Cr2NiIr5 in No. 139 by DFT-PBEsol => bulk modulus 324 GPa
Pd2Co8Ni in C2/m by PET-OMat-S (machine-learned potential) => bulk modulus 173 GPa
TaRh3 in No. 194 by DFT-PBEsol => bulk modulus 293 GPa
CaIn2Se4 in No. 111 by DFT-PBEsol => bulk modulus 26 GPa
HfAu4Zn in No. 216, on the lattice of HfCu4Zn by DFT-PBEsol => bulk modulus 638 GPa
Fe4Pt3Pd in No. 47 by DFT (r2SCAN) => bulk modulus 207 GPa
Sc2AlCo3 in No. 166 by DFT (r2SCAN) => bulk modulus 148 GPa
LuHOSe in No. 11 by SevenNet-0 (machine-learned potential) => bulk modulus 80 GPa
LaAuZnSb2 in No. 156 by PET-OMat-S (machine-learned potential) => bulk modulus 50 GPa
Co2In2Cu in No. 160 by MACE-MPA-0 (machine-learned potential) => bulk modulus 95 GPa
BiPTe in Pnma by DFT-PBEsol => bulk modulus 38 GPa
Ba4Mg3Al in No. 123 by hybrid DFT (HSE06) => bulk modulus 18 GPa